Calculated properties

## La3Au2Sn4 (C2/m)
r²SCAN results
interband contribution to ε2 at 3 eV: 14
interband contribution to ε2 at 5 eV: 9.0

## Ni3RuSi2 (Pmc21, #26)
r²SCAN results
Drude plasma energy ħΩ_p: 1.71 eV
RMS Fermi velocity: 1.92 ×10⁵ m/s
product of electrical resistivity ρ and carrier mean free path λ: 35.2 ×10⁻¹⁶ Ω m²
smallest intraband plasma frequency: 1.66 eV
maximum plasma frequency: 1.80 eV
resistivity × MFP along the best axis: 32.4 ×10⁻¹⁶ Ω m²